Computed values

Q: What does PET-OMat-S (machine-learned potential) give for Sc3CAs (space group Cmcm)?
A: The formation enthalpy is -0.89 eV/atom.

Task: estimate the revTPSS result for Mg3AsCl3 (space group Pm) (remark: doubtful: it includes the strain energy of another functional's geometry).
Answer: formation enthalpy -1.34 eV/atom

Q: What does PBEsol give for Co2Ag3Ru3 (space group Amm2)?
A: The density of states within about 0.2 eV of the Fermi energy is 1.168 states/eV per atom, the spin polarization near the Fermi level is 0.59 % and the largest atomic spin magnetic moment is 0.964 μB.

Task: estimate the PET-OMat-S (machine-learned potential) result for BiAu3 (space group I4/mmm) (remark: doubtful: the cell is unstable against strain in DFT).
Answer: c11 104.1 GPa, c12 111.6 GPa, c13 86.02 GPa, c33 130.8 GPa and c44 2.79 GPa

Task: estimate the r2SCAN result for PdRuY (space group Imma).
Answer: density 9.029 g cm⁻³, ⟨d_NN⟩ 2.740 Å, unit-cell parameter a 5.022 Å, b 5.409 Å, c-axis lattice parameter 8.028 Å and average Pd-site bond length (6 nearest neighbors) 2.719 Å

Q: What does DSH give for Hf2TiSiC4 (space group P3m1) (P3m1 order with 30% unlike pairs)?
A: The calculated band gap is 1.17 eV.

Task: estimate the BLYP result for NbIrGe (space group P-42m).
Answer: density of states within about 0.4 eV of the Fermi energy 0.327 states/eV per atom

Q: What does PBEsol+DMFT give for MoFeCa2O6 (space group P4/mmm) (constrained to the Sr2FeMoO6 lattice)?
A: The maximum long-time d-shell magnetic moment in the paramagnetic phase is 4.494 μB and the maximum instantaneous local moment of a d shell is 4.554 μB.